| formula | symmetry | system | functional | remark | isotropic ¹³C hyperfine coupling a [MHz] | axial ¹³C hyperfine coupling b (A∥ = a + 2b) [MHz] | net spin on the atom (in its Voronoi cell) [electrons] |
|---|---|---|---|---|---|---|---|
| 4H-SiC | P63mc | boron–fluorine defect pair (B(C)–F(i)), 4H polytype, charge -1, spin 1/2, on the quasi-cubic site of C, about Cs symmetry, nucleus: C with 4 Si at 1.87 to 1.89 Å, 3.02 Å from the atom with the most spin, mean of 2 alike | PBEsol on HSE06 geometries | this charge is never the stable one | 9.92 | 3.57 | 0.033 |